| Formula | Symmetry | Method | Atomic volume [Å³ per atom] |
|---|---|---|---|
| Cu3 Nb1 S2 Se2 | #35 | MACE-MPA-0+D3(BJ) (machine-learned potential) | 20.9 |